{"formula": "rhombohedral NaLaZr2O6", "sg": "R3", "case": "-0.75% uniaxial strain along [1-100]", "xc": "r2SCAN meta-GGA", "me* [m₀]": 1.57}
{"formula": "trigonal BaHfAs2O8", "sg": "P-3m1", "case": "on the lattice of BaHfP2O8", "xc": "r2SCAN meta-GGA", "me* [m₀]": 0.50}
{"formula": "tetragonal Cu2ZnTiS4", "sg": "I-4", "xc": "r2SCAN meta-GGA", "me* [m₀]": 0.81}
{"formula": "tetragonal RaAgSF", "sg": "P4/nmm", "case": "-1.5% uniaxial strain along [001]", "xc": "HSE06 hybrid DFT", "me* [m₀]": 0.30}
{"formula": "orthorhombic LaTiNO2", "sg": "I212121", "case": "+1% biaxial strain in the (001) plane", "xc": "GGA-PBEsol", "me* [m₀]": 0.99}
{"formula": "triclinic ordered MoOI0.5Cl3.5", "sg": "P1", "case": "at 1 GPa", "xc": "DFT-LDA", "me* [m₀]": 1.28}
{"formula": "rhombohedral Rb2K2MgBi2", "sg": "R-3m", "xc": "SCAN", "me* [m₀]": 0.17}
{"formula": "monoclinic C20H28Br2O4", "sg": "P21/c", "case": "at 4 GPa", "xc": "optB86b-vdW", "remark": "doubtful", "me* [m₀]": 5.26}
{"formula": "triclinic C22H12Se4", "sg": "P-1", "case": "on the lattice of C22H12S4", "xc": "rVV10", "me* [m₀]": 1.75}
{"formula": "Sr3SnHf2O9", "sg": "P4/mmm", "case": "at 1.5 GPa", "xc": "GGA-PBEsol", "me* [m₀]": 0.42}
{"formula": "monoclinic ordered Zn0.5Cd0.5Sn2O3", "sg": "Pm", "case": "at 5 GPa", "xc": "GGA-PBEsol", "me* [m₀]": 0.45}
{"formula": "SiIBr2", "sg": "C2/m", "case": "on the lattice of GeIBr2", "xc": "rev-vdW-DF2", "remark": "doubtful", "me* [m₀]": 1.10}